DFT results

At the DFT (LDA) level, Si3N2O3 in Cmc21 (remark: doubtful) shows a hole conductivity effective mass (directional harmonic mean) of 1.567 m0.
At the rev-vdW-DF2 level, trigonal Mo1 S3 Se1 W1 in No. 156 (+2% biaxial strain in the (0001) plane, other dimensions held) shows a hole conductivity effective mass (directional harmonic mean) of 0.723 m0, a strain energy of 11.55 meV atom⁻¹ and an average in-plane stress (tensile positive) of 4.996 GPa.
According to DFT-r2SCAN, tetragonal K2 O7 Zn6 in No. 136 (-2.4% biaxial strain in the (001) plane, other dimensions held) (remark: doubtful) has a hole conductivity effective mass (directional harmonic mean) of 1.421 m0 and a strain energy of 11.19 meV atom⁻¹.
At the revPBE level, HfTiN2F2 in P-4m2 (remark: doubtful) shows a hole conductivity effective mass (directional harmonic mean) of 1.147 m0.
At the DFT-PBEsol level, Li2TaNbO6 in R3 (+4.5% uniaxial strain along [1-100], other dimensions held) (remark: doubtful) shows a hole conductivity effective mass (directional harmonic mean) of 1.991 m0.
According to rVV10, hexagonal Cl2 P1 Pb1 Sc1 in No. 187 has a hole conductivity effective mass (directional harmonic mean) of 1.311 m0.
At the DFT (LDA) level, tetragonal H2O (water) in No. 102 (+2.4% uniaxial strain along [001]) (remark: doubtful) shows a hole conductivity effective mass (directional harmonic mean) of 1.825 m0.
At the WC level, Y2Ga3AlN6 in Cm shows a hole conductivity effective mass (directional harmonic mean) of 1.294 m0.
At the DFT-r2SCAN level, In2Al3B3N8 in Pm shows a hole conductivity effective mass (directional harmonic mean) of 0.623 m0.
According to DFT-r2SCAN, CsInO2 in P63/mmc (at 4 GPa) has a hole conductivity effective mass (directional harmonic mean) of 1.030 m0.
At the PBEsol+D3 level, KO3Br in R3m (-1% biaxial strain in the (0001) plane) (remark: doubtful: it relaxed to a cell whose proportions differ from the given one's by over 8%) shows a hole conductivity effective mass (directional harmonic mean) of 1.075 m0, a strain energy of 0.634 meV atom⁻¹ and an average in-plane stress (tensile positive) of -0.662 GPa.
At the DFT-PBEsol level, tetragonal LiInSe2 (lithium indium diselenide) in No. 115 shows a hole conductivity effective mass (directional harmonic mean) of 0.396 m0, a G_VRH of 13.48 GPa, a Hill-averaged Young's modulus of 35.96 GPa, a c11 of 70.64 GPa and a c12 of 16.96 GPa.